First-principles data

1. SiSe2 (P-4m2), 2D sheet, 3L: SCAN+rVV10 electron affinity (EA) 3.7 eV
2. Ag2ZnSiO4 (I-4), (100) face, 4.9 Å thick film: MACE-MPA-0+D3(BJ) (machine-learned potential) surface energy σ 0.9 J m-2
3. Zr4Ti3N7 (P-1), neutral titanium on the zirconium site (TiZr) (site 1 of 2), 28 atoms per supercell: r2SCAN average outward movement of the atoms coordinating the defect site -0.049 angstrom, largest host-atom relaxation distance 0.096 angstrom
4. ZrRhAg2 (I4/mmm): SG4 ΘD (elastic) 315.7 K
5. La2Ag3Cu2 (C2/m), neutral lanthanum vacancy (VLa), 28-atom supercell, referenced to the pure elements: HSE06 (remark: doubtful: it includes the strain energy of another functional's geometry) formation energy E_f 2.3 eV
6. UNI (P4/nmm): HSE06 largest on-site spin moment 1.933 μB
7. HfSeTe (Cm), neutral hafnium on the tellurium site (HfTe) (site 3 of 3), 27 atoms per supercell: r²SCAN+D3(BJ) DOS within ~0.4 eV of EF 0.394 states/eV per atom
8. Sc3Cu (Pnma): HISS computed energy gap 0.0 eV